Simulation summary

| crystal | symmetry | system | functional | remark | defect formation energy [eV] |
|---|---|---|---|---|---|
| titanium vanadium silicide (Ti<sub>9</sub>VSi<sub>6</sub>) | P312 | neutral oxygen at an interstitial site, 32-atom simulation cell, with respect to the elemental phases | r²SCAN+rVV10 | - | -5.91 |
| lanthanum palladium nickel antimonide (LaPdNiSb<sub>2</sub>) | P4/nmm | neutral antimony-on-palladium antisite defect, 30-atom simulation cell, with respect to the elemental phases | HSE | doubtful: it includes the strain energy of another functional's geometry | 2.75 |
| HfTaNb | P3m1 | neutral Hf-on-Nb antisite, 27-atom cell, from the pure elements | rMS-RPBEl | doubtful: it includes the strain energy of another functional's geometry | 0.19 |
| Ta-Pt-In compound Ta<sub>2</sub>Pt<sub>9</sub>In | P4/mmm | neutral tantalum-on-platinum antisite defect (site 4 of 4), 24-atom simulation cell, with respect to the elemental phases | r²SCAN+SOC | doubtful: it includes the strain energy of another functional's geometry | 0.47 |
| Si<sub>7</sub>Ge<sub>4</sub>Sn<sub>3</sub> | Cm | neutral silicon vacancy defect (site 3 of 7), 42-atom simulation cell, with respect to the elemental phases | PET-OMAD-S (machine-learned potential) | - | 1.14 |
| Ti4NiAgAl6 | Imm2 | neutral O interstitial, 24-atom cell, from the pure elements | optB86b-vdW | doubtful: it includes the strain energy of another functional's geometry | -3.02 |
| Cu-Zn-Ga compound Cu<sub>9</sub>ZnGa<sub>2</sub> | P4/mmm | neutral copper vacancy defect (site 4 of 4), 48-atom simulation cell, with respect to the elemental phases | GGA-PBEsol | - | 0.93 |
| Sc-Rh-Co-In compound ScRhCoIn | F-43m | neutral scandium vacancy defect, 32-atom simulation cell, with respect to the elemental phases | GGA-PBEsol | - | 4.19 |